Computed values

1. CsCl-type KBr: r2SCAN magnetic moment 0.00 μB/atom
2. LiPrSb (Pnma): r2SCAN (remark: 4f moments left out) magnetic moment 0.00 μB/atom
3. Y4Ni2Zn3 (Cmmm): r2SCAN magnetic moment 0.00 μB/atom
4. Ca₃MgO₄ (R3̄m): r2SCAN magnetic moment 0.00 μB/atom
5. half-Heusler HfIrBi: r²SCAN+rVV10 magnetic moment 0.00 μB/atom
6. SnSb2Te4 (R-3m): r²SCAN+rVV10 magnetic moment 0.00 μB/atom
7. Fe3NiAs4 (Pm): r2SCAN magnetic moment 0.23 μB/atom
8. Hf6NiAl2 (Ama2): r2SCAN magnetic moment 0.00 μB/atom
9. CuInSnSe₄ (I4̄): r²SCAN+rVV10 magnetic moment 0.00 μB/atom
10. AgVCl5 (P-1): HSE06 (remark: the magnetic order is undecided) magnetic moment 0.14 μB/atom
11. Pt₃Si (Pm3̄m): r2SCAN magnetic moment 0.00 μB/atom
12. CaGeTe₂ (Pm): r2SCAN magnetic moment 0.00 μB/atom
13. V₅B₆ (Cmmm): r2SCAN magnetic moment 0.00 μB/atom
14. Sc₅S₇ (P1̄): r2SCAN magnetic moment 0.00 μB/atom
15. K₂Al₂As₂O₇ (P3̄m1): r2SCAN magnetic moment 0.00 μB/atom
16. Al2Sb2Te5 (P-3m1): vdW-DF-cx magnetic moment 0.00 μB/atom